DFT results

HSE06+D3 gives orthorhombic InGaS3 (space group Ama2, No. 40) a magnetic moment of 0.00 μB per atom.
r2SCAN+rVV10 predicts that monoclinic CdSb2O4 (space group C2/m, No. 12) has a magnetic moment of 0.00 μB per atom.
DFT-r2SCAN predicts that tetragonal Cs2TiOF4 (space group P4mm, No. 99) has a magnetic moment of 0.00 μB per atom.
DFT-r2SCAN predicts that hexagonal LiCaSb (space group P-62m, No. 189) has a magnetic moment of 0.00 μB per atom.
DFT-r2SCAN predicts that rhombohedral KTlNb2O6 (space group R3m, No. 160) has a magnetic moment of 0.00 μB per atom.
DFT-r2SCAN gives tetragonal Na2SO4 (space group I-42m, No. 121) a magnetic moment of 0.00 μB per atom.
DFT-PBEsol predicts that hexagonal YbZn5 (space group P6/mmm, No. 191) has a magnetic moment of 0.00 μB per atom.
r2SCAN+rVV10 predicts that rhombohedral RbF3 (space group R-3m, No. 166) has a magnetic moment of 0.00 μB per atom.
r2SCAN+rVV10 predicts that orthorhombic LuAgCdSe3 (space group Imm2, No. 44) has a magnetic moment of 0.00 μB per atom.
DFT-r2SCAN gives Pt4PbSb3 (space group Imm2) a magnetic moment of 0.00 μB per atom.
DFT-r2SCAN predicts that tetragonal LiTlO2 (space group I41/amd, No. 141) has a magnetic moment of 0.00 μB per atom.
DFT-r2SCAN gives orthorhombic RbCu3Cl4 (space group I222, No. 23) a magnetic moment of 0.00 μB per atom.
DFT-PBEsol gives LiGa2 (space group Imma) a magnetic moment of 0.00 μB per atom.
DFT-r2SCAN predicts that Mg2Zn3Si4As9 (space group C2) has a magnetic moment of 0.00 μB per atom.
BEEF-vdW predicts that triclinic Na6Nb3SbO4(PO4)6 (space group P1, No. 1) has a magnetic moment of 0.00 μB per atom.
r2SCAN+rVV10 gives orthorhombic BaH2SI2 (space group Pnma, No. 62) a magnetic moment of 0.00 μB per atom.